Computed values

harmonic transition-state theory on r2SCAN+rVV10//rev-vdW-DF2 predicts that the reaction ZrCp2* + H* → Zr(Cp)* + CpH* on Si-terminated ZrSi2(021) (axes c < a < b) (remark: the same calculation in rev-vdW-DF2 missed its lab check on barriers; the path may rise further; only an estimate, as no saddle converged) has a 200 °C forward rate constant per site at unit coverages, log10(k/s⁻¹) of -7.1, a 300 °C forward rate constant per site at unit coverages, log10(k/s⁻¹) of -3.4, a 400 °C forward rate constant per site at unit coverages, log10(k/s⁻¹) of -0.8 and a log10 of the backward rate constant in site⁻¹ s⁻¹ at 300 °C and unit coverages of -4.3.
r2SCAN meta-GGA gives substitutional Al on the Ti site at the maximum of the generalized stacking fault energy (GSFE) curve for 1/2[1-10] slip on the (110) plane in TiN (space group No. 225) a Bader charge of Al at the site nearest the fault plane of 2.51 e, a nearest-neighbor distance of Al on the site nearest the fault plane of 1.898 Å, a Q_Bader(Al), far from the fault of 2.54 e, a shortest bond length of Al in the bulk-like region away from the fault of 2.044 Å and a defect relaxation volume away from the fault, in the bulk-like region of -2.0 Å³.